Computed values

DFT (r2SCAN) run on hafnia (space group Pca2₁), complex formed by F at the O position and Sr at the Hf position (remark: the host may rearrange around F_O–Sr_Hf(+2); the host may rearrange around F_O–Sr_Hf(+1)) finished: transition level above valence band (+2/+1) = -0.13 eV